Computed values

When RhW3B3 (Cmcm, orthorhombic) is calculated with r²SCAN-L, the average DOS within approximately ±0.4 eV of the Fermi level is 0.410 states/eV per atom.

When P incorporated on the Mg sublattice in güggenite (Cu2MgO3) (doped with 25% phosphorus) is calculated with PBEsol, the average DOS within approximately ±0.4 eV of the Fermi level is 0.489 states/eV per atom.

When β-W is calculated with PBEsol (remark: doubtful: the average over energy may be far from the value at the Fermi level itself, and can even change the other way), the average DOS within approximately ±0.4 eV of the Fermi level is 0.428 states/eV per atom.

We ran MS1 on FeCu4S4 (I-42m) and found that its average DOS within approximately ±0.4 eV of the Fermi level is 0.347 states/eV per atom, its spin polarisation in the vicinity of the Fermi level is 66.20 % and its highest spin moment of any atom is 3.231 μB.

We ran HSE06 on a neutral Ga vacancy in GaTi4C2 (Cmcm, orthorhombic) (42 atoms/cell) and found that its average DOS within approximately ±0.4 eV of the Fermi level is 0.410 states/eV per atom.

We ran PBEsol on neutral antisite Pt on the Rh sublattice in PtRhIr2 (P4/mmm, tetragonal) (32 atoms/cell) and found that its average DOS within approximately ±0.4 eV of the Fermi level is 1.280 states/eV per atom.

When ThSi2-type YSi2 (I41/amd) is calculated with AM05, the average DOS within approximately ±0.4 eV of the Fermi level is 0.453 states/eV per atom.

We ran HSEsol on Sb incorporated on the Pt sublattice (next to 2 Cu and 10 Pt) in CuPt7 (Fm-3m, cubic) (sublattice concentration 1/28) and found that its average DOS within approximately ±0.4 eV of the Fermi level is 0.722 states/eV per atom.

When vanadium incorporated on the Cu sublattice (site 2 of 2) in famatinite-type Cu3AsSe4 (doped with 6.67% vanadium) is calculated with HSE06 (remark: doubtful: the run may have ended in a false, metastable or unconverged electronic or spin state), the average DOS within approximately ±0.4 eV of the Fermi level is 0.203 states/eV per atom.

We ran HSE06 on Ga substituting for Ge (4-fold site) in Ca2CuZn4Ge3 (C222) (1 in 9) and found that its average DOS within approximately ±0.4 eV of the Fermi level is 0.242 states/eV per atom.

When a neutral Mo vacancy (site 3 of 3) in Mo3TiSe2Te6 (P3m1, trigonal) (36 atoms/cell) is calculated with LDA, the average DOS within approximately ±0.4 eV of the Fermi level is 0.516 states/eV per atom.

We ran r2SCAN on As incorporated on the Si sublattice (site 2 of 3) in WGeSi (Fmm2, orthorhombic) (sublattice concentration 1/12) and found that its average DOS within approximately ±0.4 eV of the Fermi level is 0.178 states/eV per atom.

We ran HSE06 on PtIr2Co3Ti2 (C2/m, monoclinic) and found that its average DOS within approximately ±0.4 eV of the Fermi level is 0.351 states/eV per atom, its Voigt–Reuss–Hill shear modulus is 168.6 GPa, its VRH Young's modulus is 418.2 GPa, its Poisson's ratio from the Hill-averaged bulk and shear moduli is 0.240, its longitudinal acoustic velocity (polycrystalline average) is 6.004 km s⁻¹ and its transverse acoustic velocity vT in polycrystalline form is 3.509 km s⁻¹.

When Cu2ZrTe3 (C2/m) is calculated with r²SCAN+SOC, the average DOS within approximately ±0.4 eV of the Fermi level is 0.093 states/eV per atom.

We ran r2SCAN on neutral antisite Te on the Ca sublattice (site 1 of 2) in AgCa2TeO6 (P1, triclinic) (30 atoms/cell) and found that its average DOS within approximately ±0.4 eV of the Fermi level is 0.237 states/eV per atom.

When PtCaSi (P213, cubic) is calculated with r²SCAN+SOC, the average DOS within approximately ±0.4 eV of the Fermi level is 0.261 states/eV per atom.

When Rb substituting for Ba in Ba2NiOsO6 (Fm-3m) (1 in 8) is calculated with PBEsol, the average DOS within approximately ±0.4 eV of the Fermi level is 0.554 states/eV per atom, the spin polarisation in the vicinity of the Fermi level is 27.70 %, the total spin moment ms of the cell is 13.83 μB and the highest spin moment of any atom is 1.582 μB.

In the lab, V2O3 (R-3c) shows an ordered moment of 1.2 μB (for V). We ran r2SCAN on corundum V2O3 (R-3c, rhombohedral) and found that its average DOS within approximately ±0.4 eV of the Fermi level is 0.478 states/eV per atom, its spin polarisation in the vicinity of the Fermi level is 99.10 % and its highest spin moment of any atom is 1.659 μB.

We ran HSE06 on neutral antisite In on the Pt sublattice in In3Pt2Y2 (C2/m, monoclinic) (28 atoms/cell) and found that its average DOS within approximately ±0.4 eV of the Fermi level is 0.460 states/eV per atom.

We ran PBEsol on PtRh2Mg (P4/mmm, tetragonal) and found that its average DOS within approximately ±0.4 eV of the Fermi level is 0.874 states/eV per atom.

When a neutral Pd vacancy (5-fold site) in Y2Pd3RhGe4 (P-4m2) (40-atom cell) is calculated with PBEsol, the average DOS within approximately ±0.4 eV of the Fermi level is 0.494 states/eV per atom.

When a neutral In vacancy (site 2 of 2) in BiIn3Au12 (Amm2, orthorhombic) (32 atoms/cell) is calculated with r2SCAN, the average DOS within approximately ±0.4 eV of the Fermi level is 0.282 states/eV per atom.

We ran HSE06 on In substituting for Al (site 4 of 6) in AgCu3Al6 (P3m1) (1 in 24) and found that its average DOS within approximately ±0.4 eV of the Fermi level is 0.233 states/eV per atom.

We ran OFR2 on Cd substituting for In in MgAuIn (F-43m) (1 in 16) (remark: doubtful) and found that its average DOS within approximately ±0.4 eV of the Fermi level is 0.433 states/eV per atom.